a slab model of the antipolar orthorhombic Pbca ZrO2 (001) surface (free-standing, 6 cation layers) (indexing cell: 10.1 × 5.3 × 5.1 Å, surfaces: bare, defects per 53 Å² cell: 2 Al_Zr and 1 V_O, dopant position: outermost cation layer) was studied in r2SCAN on r2SCAN+rVV10 geometries (remark: not checked against measurements), where its ΔE_sol vs. corundum and monoclinic ZrO2 equals 0.241 eV per Al and its vacuum-level step change ΔΔE_vac (doped minus undoped, dopant side minus opposite side) equals -0.02 eV.